Calculated properties

r²SCAN+rVV10//rev-vdW-DF2 gives the reaction AlH(acac)* → Al(acac)* + H* on Mo(110) (acac: acetylacetonate) (remark: this method puts whole depositions too far uphill) a reaction energy (each species adsorbed separately) of -0.31 eV.
r²SCAN+rVV10//rev-vdW-DF2 gives the elementary step Zn(C2H5)* → Zn* + C2H5* on the (111) surface of iridium (remark: this method puts whole depositions too far uphill) a reaction energy (each species adsorbed separately) of -0.25 eV.
ωB97M-V//r²SCAN+rVV10 gives the reaction O-H* + Hf(NMe2)4 → O-Hf(NMe2)3* + HNMe2 (Hf(NMe2)4 = tetrakis(dimethylamido)hafnium) at a full inhibitor layer of butyltrihydroxysilane (bound by Si(nBu)(OH)3 + H* → SiC4H11O2* + H2O; 2.8 per nm²), less one molecule per cell, on amorphous SiO2 with 4.1 OH/nm² (1.45 nm² of surface per supercell) (remark: not checked against measurements; one patch of a glass that a learned potential made; the slab has a lower form) a reaction energy (from the separated reactants to the adsorbed products) of -2.94 eV and a reaction energy (from the separated reactants to the separated products) of -2.05 eV.
r²SCAN+rVV10 predicts that the reaction Hthd → thd* + H* (by O-H scission; Hthd = 2,2,6,6-tetramethyl-3,5-heptanedione (enol)) on clean Ru(0001) (1.57 nm² of surface per supercell) (remark: not checked against measurements) has a reaction energy (from the separated reactants to the adsorbed products, with the surface annealed) of -3.04 eV.
r²SCAN+rVV10//rev-vdW-DF2 gives the reaction H2O* + I* → HI* + OH* on Rh(111) (remark: not checked against measurements; the slab's lower magnetic state isn't used) a reaction energy (each species adsorbed separately) of 2.09 eV.
RPBE//rev-vdW-DF2 predicts that the splitting of surface-bound CH3CC into surface-bound CH2CC and one hydrogen adatom on the (001) face of beta-Mo2N terminated by molybdenum and nitrogen (remark: not checked against measurements; the program warned about an electronic state) has a reaction energy (each species adsorbed separately) of -0.19 eV.
r²SCAN+rVV10 gives the reaction O-H* + RuCp2 → O-Ru(C5H5)* + CpH (RuCp2 = bis(cyclopentadienyl)ruthenium) on H/O/TiN(111) with a full O layer on the next-layer N sites and an H:O ratio of 1:3, H sitting on O (0.93 nm² of surface per supercell) (remark: not checked against measurements) a reaction energy (from the separated reactants to the adsorbed products) of 1.01 eV, a reaction energy (from the separated reactants to the separated products) of 1.06 eV and a desorption energy of the gaseous product of 0.05 eV.
r²SCAN+rVV10//rev-vdW-DF2 gives the reaction CH3C(CH2)CH3* + O* → CH3C(CH2)CH2* + OH* on W(110) (remark: not checked against measurements) a reaction energy (each species adsorbed separately) of 0.29 eV.
RPBE//rev-vdW-DF2 gives the splitting of adsorbed SiClF into adsorbed SiCl and one fluorine adatom on the silicon-terminated (10-11) plane of hexagonal MoSi2 (remark: not checked against measurements) a reaction energy (each species adsorbed separately) of -0.08 eV.
rev-vdW-DF2//r²SCAN+rVV10 predicts that the etch step (*Ge)2SiF2 + F2(g) → (*Ge)SiF3 + *GeF (F2 breaking the Si-Ge back bond; once the site has reacted with 1 F2; Ge in place of three of the site's Si neighbours) on Si(100)-(2×1) slab fully F-capped at the dimers, one F per dimer atom (periodic surface cell, 1.18 nm² in area) (remark: not checked against measurements; a ligand bridges two atoms, which the equation doesn't show) has a reaction energy (from the separated reactants to the product) of -6.61 eV.
RPBE//rev-vdW-DF2 gives the reaction CH3NHC* → CH2NHC* + H* on Ni-terminated δ-Ni2Si(100) (axes b < a < c) (remark: not checked against measurements) a reaction energy (each species adsorbed separately) of 0.76 eV.
optB88-vdW//rev-vdW-DF2 predicts that the bond scission of adsorbed Ta(CO)2 that gives Ta(CO)* and CO* on the Al-terminated (110) surface of Al3Ta (remark: this method puts whole depositions too far uphill) has a reaction energy (each species adsorbed separately) of 0.98 eV.
r²SCAN+rVV10//rev-vdW-DF2 gives CH3OH(a) → CH3O(a) + H(a) on the Si-terminated (112) face of the tetragonal polymorph of WSi2 (remark: not checked against measurements) a reaction energy (each species adsorbed separately) of -1.50 eV.
rev-vdW-DF2 predicts that the reaction SiH2OC(CH3)(CHC(CH3)(O))* → acac* + SiH2* on Ni/Si-terminated NiSi(010) (axes b < a < c) (acac: acetylacetonate) (remark: not checked against measurements) has a reaction energy (each species adsorbed separately) of -0.45 eV.
optB88-vdW//rev-vdW-DF2 gives the reaction Ni(CH2CHCH2)(Cp)* → Ni(CH2CHCH)(Cp)* + H* on Al/Ni-terminated NiAl(110) (remark: this method puts whole depositions too far uphill) a reaction energy (each species adsorbed separately) of -0.70 eV.
HSE06-D3(BJ)//r²SCAN+rVV10 gives the reaction C4H10O3P* + H* → BuPO3H2 at a full inhibitor layer of butylphosphonic acid (bound by BuPO3H2 + OH* → PC4H10O3* + H2O; 3.3 per nm²) on amorphous HfO2 with 6.7 OH/nm² (1.19 nm² of surface per supercell) (remark: r2SCAN+rVV10 missed its lab check on layers' densities and losses; one patch of a glass that a learned potential made; other bonds change too) a reaction energy (to the adsorbed products) of 0.80 eV, a reaction energy (to the separated products) of 4.00 eV and a desorption energy of the gaseous product of 3.20 eV.
HSE06-D3(BJ)//r²SCAN+rVV10 predicts that the reaction C3H9Si* + H2O → C3H10OSi + H* at a full inhibitor layer of (dimethylamino)trimethylsilane (bound by SiMe3(NMe2) + H* → SiC3H9* + C2H7N; 2.7 per nm²) on amorphous Al2O3 with 7.2 OH/nm² (1.11 nm² of surface per supercell) (remark: r2SCAN+rVV10 missed its lab check on layers' densities and losses; one patch of a glass that a learned potential made; the slab has a lower form) has a reaction energy (from the separated reactants to the adsorbed products) of 0.22 eV, a reaction energy (from the separated reactants to the separated products) of 0.61 eV and a desorption energy of the gaseous product of 0.40 eV.
optB88-vdW//rev-vdW-DF2 gives the reaction SiCl2CH3* → SiClCH3* + Cl* on Si-terminated ZrSi2(021) (axes c < a < b) (remark: not checked against measurements) a reaction energy (each species adsorbed separately) of -0.47 eV.
r²SCAN+rVV10 predicts that the reaction PCl3 → PCl2* + Cl* (opening one of the surface's Si-Ge bonds) on H-terminated Si0.5Ge0.5(100)-(2×1) (one H per dimer atom) (1.22 nm² of surface per supercell) (remark: not checked against measurements; one random arrangement of the alloy) has a reaction energy (from the separated reactants to the adsorbed products, with the surface annealed) of -0.93 eV.
rev-vdW-DF2 predicts that CH2CCC* → CH2C* + C2* on Co/Si-terminated CoSi(100) (remark: not checked against measurements) has a reaction energy (each species adsorbed separately) of 0.65 eV.
ωB97M-V//r²SCAN+rVV10 predicts that the etch step (*N)2Si(OH)2 + HCOOH(g) → (*N)Si(OCHO)(OH)2 + *NH (HCOOH breaking the Si-N back bond; once the site has reacted with 1 H2O; the site also has a dative bond to *NH2) on β-Si3N4(0001) with a NH2 coverage of 6.0 nm⁻² and a NH coverage of 6.0 nm⁻² (periodic surface cell, 1.50 nm² in area) (remark: not checked against measurements; other bonds change too) has a reaction energy (from the separated reactants to the product, at the best site found) of -1.52 eV.